First-principles data

[r2SCAN+U] Mn₅Si₄O₁₄ (P1̄, #2): volume = 12.7 A^3/atom
[DFT (r2SCAN)] Pb₂Zr₃S₈ (C2/m, #12): volume = 25.6 A^3/atom